DFT results

Calculations on CsTiICl2 [P4/mmm] with PBEsol (remark: doubtful: the cell and its end members may not have kept one structure) yield a ΔH_mix relative to CsTiCl3 (Pm-3m) and CsTiI3 (Pm-3m) of 44.36 meV per atom.